Q: What does PBEsol give for monoclinic Au3Ag2Sn (C2/m) (remark: doubtful)?
A: The density of states within about 0.2 eV of the Fermi level is 0.241 states/eV per atom.

Task: estimate the PBE result for NiAs-type ferrous oxide (uniaxial strain ε = +3% along [11-20]).
Answer: mean transverse strain -1.008 %

Q: What does SevenNet-l3i5 (machine-learned potential) give for tetragonal Ba2RuTaO6 (P4/mmm) (remark: without LO-TO splitting)?
A: The highest zone-center phonon frequency is 686 cm-1.

Q: What does PBE give for rhombohedral Hg6ZnSeTe6 (R3m) (+2% biaxial strain parallel to (0001))?
A: The strain normal to the (0001) plane is -1.474 %.

Task: estimate the PBE result for a two-dimensional crystal of YCl3 (yttrium(III) chloride).
Answer: mean electron effective mass 2.86 m_e

Q: What does r²SCAN give for orthorhombic Mn2FeNi3 (Pmmm)?
A: The density of states within about 0.2 eV of the Fermi level is 0.578 states/eV per atom, the spin polarisation near the Fermi level is -34.15 % and the largest spin moment on one atom is 3.434 μB.

Task: estimate the r2SCAN+rVV10 result for osbornite (titanium mononitride).
Answer: density of states within about 0.2 eV of the Fermi level 0.404 states/eV per atom and mean Fermi velocity 7.376 10⁵ m/s

Task: estimate the WC result for tetragonal ordered Hf0.5Zr0.5O2 (P-4m2) (+2% biaxial strain in (001), no Poisson relaxation).
Answer: calculated band gap 3.8 eV

Task: estimate the PBE result for orthorhombic CoNiGeSi (Pmn21).
Answer: density of states within about 0.2 eV of the Fermi level 0.340 states/eV per atom

Task: estimate the PBE result for NiPd (R-3m).
Answer: net magnetic moment 0.5 μB/atom

Task: estimate the PBEsol result for monoclinic In2BiSbS4 (C2/m).
Answer: mean distance from the In site to its 6 nearest neighbours 2.982 Å

Q: What does GW (G0W0@PBE) give for Li2RhGaO4 (P-3m1)?
A: The calculated band gap is 1.6 eV.

Task: estimate the SevenNet-0 (machine-learned potential) result for trigonal ordered Si0.5Ge0.25Sn0.25 (P3m1) (-2% biaxial strain parallel to (0001)).
Answer: lowest optical phonon at the zone centre (negative if imaginary) 77.53 cm⁻¹

Q: What does SevenNet-l3i5 (machine-learned potential) give for rhombohedral ordered Sn0.2Si0.8C (R3m)?
A: The lowest optical phonon at the zone centre (negative if imaginary) is 96.54 cm⁻¹.

Q: What does PBEsol give for Mg3S2Se (I-4m2)?
A: The shear modulus (Hill average) is 17.09 GPa, the Young's modulus (Hill average) is 46.43 GPa, the elastic constant C11 is 84.21 GPa, the elastic constant C12 is 32.01 GPa and the elastic constant C13 is 48.67 GPa.

Q: What does SevenNet-0+D3(BJ) (machine-learned potential) give for monoclinic CaLa2ZrO6 (P21/c)?
A: The lowest optical phonon at the zone centre (negative if imaginary) is 17.44 cm⁻¹.

Q: What does MACE-MPA-0 (machine-learned potential) give for orthorhombic ZrTiFe2H2 (Amm2)?
A: The formation energy is -0.2 eV/atom.

Q: What does PBE+U give for rhombohedral Cs2Mn3HfF12 (R-3m)?
A: The lattice constant a is 7.747 Å and the lattice constant c is 19.97 Å.

Task: estimate the RPBE result for orthorhombic MgZn2Se3 (Imm2) (remark: doubtful: it includes the strain energy of another functional's geometry).
Answer: formation energy -0.8 eV/atom

Q: What does Stillinger-Weber (force field) give for rhombohedral Hg3ZnSeTe3 (R3m)?
A: The volume is 31 Å³/atom.

Q: What does r2SCAN+SOC give for orthorhombic ordered Hf0.75Zr0.25 (Pmm2) (at a pressure of 0.5 GPa)?
A: The density of states within about 0.2 eV of the Fermi level is 0.693 states/eV per atom and the mean Fermi velocity is 3.761 10⁵ m/s.

Q: What does PBEsol give for trigonal TaNbCN (P3m1) (-2.4% biaxial strain parallel to (11-20))?
A: The lattice constant a is 3.220 Å, the lattice constant c is 5.711 Å, the density is 9.414 g/cm³, the mean distance to the nearest neighbour is 2.009 Å, the shortest distance from Nb to its first shell of neighbours is 2.019 Å and the longest distance from Nb to its first shell of neighbours is 2.108 Å.

Task: estimate the r2SCAN+rVV10 result for trigonal SnMoSe4 (P-3m1) (remark: doubtful).
Answer: density of states within about 0.2 eV of the Fermi level 0.261 states/eV per atom

Q: What does PBE give for monoclinic ReMoN2O2 (Pc) (at a pressure of 2 GPa)?
A: The volume is 10 Å³/atom.